crystal, symmetry, functional, remark, top optical phonon [cm-1]
TiTa2NbO8, C222, SevenNet-l3i5 (machine-learned potential), without LO-TO splitting, 705
BaCdAu2As2, P-3m1, PET-OMat-S (machine-learned potential), without LO-TO splitting, 140
Rh2NiCu2Al5, Cm, SevenNet-l3i5 (machine-learned potential), without LO-TO splitting, 400
CsInZnF6, P312, PBEsol, without LO-TO splitting, 469
Mn4AuC2As, P-6m2, HSE06, doubtful; without LO-TO splitting, 456
PbMgSeTe, P4mm, PET-OMat-S (machine-learned potential), without LO-TO splitting, 234
Sc2TaMn2, Cmmm, MACE-MPA-0 (machine-learned potential), without LO-TO splitting, 238
Sc4PSe3, I4/mmm, PBEsol, without LO-TO splitting, 376
CsInZnSe2, Cmme, PBEsol, without LO-TO splitting, 214
InBN2, R3m, optB88-vdW, without LO-TO splitting, 1134
KInSe, Cmcm, PET-MAD-S 1.6 (machine-learned potential), without LO-TO splitting, 190
In7P5Sb2, R3m, GFN1-xTB (tight binding), without LO-TO splitting, 337